{"compound": "GaSiTi2", "system": "film, in (010) orientation,, about 10 Å thick (on the ordered crystal's own axes), with Al for the outermost Ga", "method": "PBE", "average nearest-neighbor distance ⟨dNN⟩ [Å]": 2.552, "z_max − z_min of the atomic positions [Å]": 9.840, "nearest-neighbour distance from a substitution site to the rest of the slab [Å]": 2.540}